According to PBEsol, cadmium metastannate (C2/m, no. 12) (remark: doubtful) has a hole effective mass (harmonic mean over directions) of 2.643 mₑ.

According to GFN1-xTB (tight binding), ordered Ge0.25Si0.75 (Pmm2, no. 25) (at p = 2 GPa) (remark: doubtful: the gap is so narrow that the bands may be inverted) has a hole effective mass (harmonic mean over directions) of 0.236 mₑ.

According to rSCAN, Ga2Al2P3As (Pm, no. 6) has a hole effective mass (harmonic mean over directions) of 0.248 mₑ.

At the PBE level, BaCaHf2O6 (P4/mmm) (at 5 GPa) (remark: doubtful) shows a hole effective mass (harmonic mean over directions) of 1.311 mₑ.